{"formula": "GaScCu2O4", "sg": "P-3m1, #164", "case": "neutral gallium self-interstitial (Ga(i)), 32-atom cell, from the pure elements", "xc": "PET-OMat-S (machine-learned potential)", "defect formation energy [eV]": 2.36}
{"formula": "MoNbSSe3", "sg": "P3m1, #156", "case": "neutral selenium vacancy (V(Se)) (site 1 of 3), 24-atom cell, from the pure elements", "xc": "optB88-vdW", "remark": "doubtful: it includes the strain energy of another functional's geometry", "defect formation energy [eV]": 2.11}